compound & space group & case & method & remark & normal Hall coefficient at 295 K (low field along a, negative for n-type conduction) [×10⁻¹⁰ m³/C] & normal Hall coefficient at 295 K in a weak magnetic field parallel to c (negative for n-type conduction) [×10⁻¹⁰ m³/C] & direction-averaged ordinary low-field Hall coefficient R_H at 295 K (negative for electrons) [×10⁻¹⁰ m³/C] \\
\hline
HfRhSn & #190 & r2SCAN-optimized geometry & r2SCAN + Boltzmann transport with a constant relaxation time & this method missed its lab check on Hall coefficients for a constant mean free path; so anisotropic that a polycrystal's value can lie far from the mean & -6.81 & -12.6 & -8.76 \\